Calculations on the Mn interstitial (Mn_i) in Mo3Si (Pm-3n) with r²SCAN yield a Bader charge of Mn of -0.37 e, a magnetic moment of Mn of 0 μB, a relaxation volume of 17.3 Å³, a shortest Mn-Mo distance of 2.18 Å and a shortest Mn-Si distance of 2.27 Å. With r²SCAN, we obtain for (111) cleavage through a layer of substitutional Mn on Cu sites in Cu (Fm-3m) (Mn coverage 6.03 atoms nm⁻² or 1 per 3 primitive 1×1 cells of the plane, no net cell charge, cut through a 2.06 Å interlayer gap, Mn embedded in the bulk before separation) a Bader charge of Mn of 0.68 e, a shortest Mn-Cu distance of 2.527 Å, a magnetic moment of Mn of 3.72 μB and an expansion normal to the sheet of 0.11 Å.